With transition-state theory on optB88-vdW//r²SCAN+rVV10, we obtain for tetrakis(dimethylamido)hafnium adsorbed on a full inhibitor layer of bis(dimethylamino)dimethylsilane (bound by SiMe2(NMe2)2 + H* → SiC4H12N* + C2H7N; 2.8 per nm²) on wz-CoO(0001) with 5.7 bridging OH nm⁻², as a model of the native oxide on cobalt (1.40 nm² supercell, gas pressure 10 Pa) (remark: not checked against measurements; this method nearly closes the oxide's gap; with estimated vibrations) a log10(equilibrium coverage) of the molecularly adsorbed species at 250 °C, as a fraction of sites and with reactions neglected of -7.9.
With transition-state theory on rev-vdW-DF2//r²SCAN+rVV10, we obtain for bis(hexafluoroacetylacetonato)copper adsorbed on a full inhibitor layer of (dimethylamino)trimethylsilane (bound by SiMe3(NMe2) → SiC5H14N* + ½ H2; 1.9 per nm²), less one molecule per cell, on clean (0001) facet of Ru (1.57 nm² supercell, gas pressure 10 Pa) (remark: not checked against measurements; with estimated vibrations) a log10(equilibrium coverage) of the molecularly adsorbed species at 250 °C, as a fraction of sites and with reactions neglected of 0.0.
Calculations on MoO2Cl2 adsorbed on W(110)-(2×1)-O (0.5 ML, threefold hollow sites) (1.13 nm² supercell, gas pressure 10 Pa) with transition-state theory on optB88-vdW//r²SCAN+rVV10 (remark: not checked against measurements; a bond of the adsorbed molecule is much longer than in the gas) yield a log10(equilibrium coverage) of the molecularly adsorbed species at 250 °C, as a fraction of sites and with reactions neglected of 0.0.
With transition-state theory on r²SCAN+rVV10, we obtain for HfCl4 adsorbed on a full inhibitor layer of pinacolborane (bound by HBpin → BC6H12O2* + ½ H2; 2.7 per nm²) on clean (111) facet of Cu (1.48 nm² supercell, gas pressure 10 Pa) (remark: not checked against measurements; with estimated vibrations) a log10(equilibrium coverage) of the molecularly adsorbed species at 250 °C, as a fraction of sites and with reactions neglected of -10.1.
Calculations on bis(acetylacetonato)dicarbonylruthenium adsorbed on clean TiN (100) facet (1.78 nm² supercell, gas pressure 10 Pa) with transition-state theory on optB88-vdW//r²SCAN+rVV10 (remark: not checked against measurements; the adsorbed molecule has a nearly broken bond) yield a log10(equilibrium coverage) of the molecularly adsorbed species at 250 °C, as a fraction of sites and with reactions neglected of 0.0.
Calculations on HfCl4 adsorbed on a full inhibitor layer of 1,2-ethanedithiol (bound by ethanedithiol + OH* → C2H5S2* + H2O; 3.3 per nm²) on amorphous HfO2 film surface with an areal OH density of 6.7/nm² (1.19 nm² supercell, gas pressure 10 Pa) with transition-state theory on ωB97M-V//r²SCAN+rVV10 (remark: not checked against measurements; one patch of a glass that a learned potential made; with estimated vibrations) yield a log10(equilibrium coverage) of the molecularly adsorbed species at 250 °C, as a fraction of sites and with reactions neglected of -2.1.
Calculations on MoOCl4 adsorbed on α-cristobalite SiO2(101) slab terminated with OCH3 at 4.9 groups/nm² (1.63 nm² supercell, gas pressure 10 Pa) with transition-state theory on ωB97M-V//r²SCAN+rVV10 (remark: not checked against measurements) yield a log10(equilibrium coverage) of the molecularly adsorbed species at 250 °C, as a fraction of sites and with reactions neglected of -6.5.
With transition-state theory on rev-vdW-DF2//r²SCAN+rVV10, we obtain for MoCl5 adsorbed on a full inhibitor layer of 1-hexene (bound by BuCHCH2 → BuCHCH2*; 3.3 per nm²), less one molecule per cell, on clean (110) facet of Mo (1.54 nm² supercell, gas pressure 10 Pa) (remark: not checked against measurements; the inhibitors move aside, over an unknown barrier; with estimated vibrations) a log10(equilibrium coverage) of the molecularly adsorbed species at 400 °C, as a fraction of sites and with reactions neglected of 0.0.